First-principles data

compound & method & remark & result & lab value \\
\hline
PdCu$_{3}$ on top of aluminum nitride (000$\bar{1}$) & r2SCAN with HSE06 band edges & this method failed its lab check & n-type Schottky barrier 3.56 eV; p-type Schottky barrier 2.04 eV & - \\
amorphous Zn0.9Sc0.1O1.05 on 4H-SiC & r2SCAN with hybrid band edges & a learned potential made the glass; this method failed a lab check: barrier for electrons & conduction-band offset ΔE$_{c}$ (Zn$_{0.9}$Sc$_{0.1}$O$_{1.05}$ minus 4H-SiC) -1.766 eV & - \\
LuIr$_{2}$(100)/4H silicon carbide (11$\bar{2}$0) interface & r2SCAN+rVV10 with HSE06 band edges & this method failed a lab check: a barrier's change between two metals on one substrate & n-type Schottky barrier 1.51 eV; p-type Schottky barrier 1.64 eV & - \\
NbPt$_{2}$ on top of SiGe(110) & r2SCAN with HSE06 band edges & this method failed its lab check & n-type Schottky barrier 0.80 eV; p-type Schottky barrier 0.24 eV & - \\
lithiophosphate-type lithium phosphate (110)–calcium(111) interface & r2SCAN+rVV10 with HSE06 band edges & - & n-type Schottky barrier 2.44 eV & - \\
Al3Sc(111) on LiNbO3(11−20) (lithium niobate structure) & r2SCAN+rVV10 with HSE06 band edges & - & n-type Schottky barrier 0.64 eV & - \\
GdB6 on AlGaSb2(110) & r2SCAN with HSE06 band edges & this method failed its lab check; 4f levels left out & n-type Schottky barrier 0.47 eV; p-type Schottky barrier 0.38 eV & - \\
ScB12 on 3C-SiC(001) & r2SCAN with HSE06 band edges & this method failed its lab check & n-type Schottky barrier 0.43 eV; p-type Schottky barrier 1.79 eV & - \\
silver on top of silicon(001) & r2SCAN with HSE06 band edges & - & n-type Schottky barrier 0.67 eV; p-type Schottky barrier 0.45 eV & Ag on Si: Schottky barrier for electrons = 0.78 eV (single crystal, (111) face, 298 K, flat-band barrier, unreconstructed (1x1) interface, C-V), Schottky barrier for holes = 0.54 eV (300 K, p-type) \\
lanthanum monosulfide on top of 4H-SiC(000$\bar{1}$) & r2SCAN with HSE06 band edges & this method failed its lab check & n-type Schottky barrier 2.18 eV; p-type Schottky barrier 0.96 eV & - \\
Zr$_{2}$Ga on top of indium arsenide (001) & r2SCAN with HSE06 band edges & this method failed its lab check & n-type Schottky barrier -0.59 eV; p-type Schottky barrier 0.84 eV & - \\
niobium-tin on top of c-BN(001) & r2SCAN with HSE06 band edges & this method failed its lab check & n-type Schottky barrier 3.52 eV; p-type Schottky barrier 2.27 eV & - \\
tantalum nitride (11$\bar{2}$0) (P$\bar{6}$m2)/hafnium trisulfide (001) interface & r2SCAN+rVV10 with HSE06 band edges & this method failed a lab check: a barrier's change between two metals on one substrate & n-type Schottky barrier 0.17 eV; p-type Schottky barrier 1.77 eV & - \\
PtSn(10$\bar{1}$0)/indium monoselenide (0001) (P$\bar{6}$m2) interface & r2SCAN+rVV10 with HSE06 band edges & this method failed a lab check: a barrier's change between two metals on one substrate & n-type Schottky barrier -0.10 eV; p-type Schottky barrier 1.20 eV & - \\
Ni$_{3}$Sn$_{4}$(100)/tungsten trioxide (001) interface & r2SCAN+rVV10 with HSE06 band edges & this method failed a lab check: a barrier's change between two metals on one substrate & n-type Schottky barrier -0.67 eV; p-type Schottky barrier 2.34 eV & - \\
Pb(111) on LaScO3(001) (orthorhombic perovskite structure) & r2SCAN+rVV10 with HSE06 band edges & - & n-type Schottky barrier 2.41 eV & - \\
ScNi$_{2}$Ga on top of gallium nitride (000$\bar{1}$) & r2SCAN with HSE06 band edges & this method failed its lab check & n-type Schottky barrier 0.77 eV; p-type Schottky barrier 2.38 eV & - \\
ZrRh$_{3}$(110)/strontium pyroborate (001) interface & r2SCAN+rVV10 with HSE06 band edges & this method failed a lab check: a barrier's change between two metals on one substrate & n-type Schottky barrier 1.78 eV; p-type Schottky barrier 4.39 eV & - \\
lithium niobate-type lithium tantalate (10$\bar{1}$0)–chromium(110) interface & r2SCAN+rVV10 with HSE06 band edges & - & n-type Schottky barrier 0.63 eV & - \\
Ni$_{3}$Sn$_{4}$(100)/magnesium sulfide (100) interface & r2SCAN+rVV10 with HSE06 band edges & this method failed a lab check: a barrier's change between two metals on one substrate & n-type Schottky barrier 1.18 eV; p-type Schottky barrier 2.65 eV & - \\
MgIr$_{2}$ on top of aluminum phosphide (001) & r2SCAN with HSE06 band edges & this method failed its lab check & n-type Schottky barrier 0.61 eV; p-type Schottky barrier 1.64 eV & - \\
titanium aluminide (001)/CaCd$_{2}$As$_{2}$(10$\bar{1}$1) interface & r2SCAN+rVV10 with HSE06 band edges & this method failed a lab check: a barrier's change between two metals on one substrate & n-type Schottky barrier 0.24 eV; p-type Schottky barrier 0.67 eV & - \\
Fd-3m TiW(100) [bcc (100)] on Fd-3m Ge(100) & r2SCAN+rVV10 with HSE06 band edges & this method failed a lab check: a barrier's change between two metals on one substrate & n-type Schottky barrier 0.72 eV; p-type Schottky barrier -0.05 eV & - \\
tantalum monoboride on top of InGaP$_{2}$(001) & r2SCAN with HSE06 band edges & this method failed its lab check & n-type Schottky barrier 0.97 eV; p-type Schottky barrier 0.77 eV & - \\